First-principles data

We ran r2SCAN on HSE06 geometries on Ni_In in bixbyite indium oxide (Ia-3, #206) (charge 0, spin 1/2, on the In site with 6 O at a mean 2.18 Å, about Ci symmetry, nucleus: O with 1 Ni at 1.96 Å and 3 In at 2.19 to 2.25 Å, 1.96 Å from the atom with the most spin, mean of 2 alike) and found that its quadrupole coupling eQVzz/h of ¹⁷O is -4.53 MHz and its net spin on the atom (in its Voronoi cell) is -0.029 electrons.